| crystal | space group | case | method | remark | result |
|---|---|---|---|---|---|
| In3GaPSb3 | Pm | - | GGA-PBEsol | - | formation energy per atom -0.10 eV/atom |
| EuCuSF | P4/nmm | - | LDA | - | magnetic moment 1.75 μ_B/atom |
| V2Mn3CoSn2 | R3m | - | GGA-PBEsol | - | bulk modulus 219 GPa |
| W | - | -2.25% strain applied along the [111] axis | GGA-PBEsol | doubtful | energy difference ΔE with respect to the unstrained lattice 12.04 meV per atom |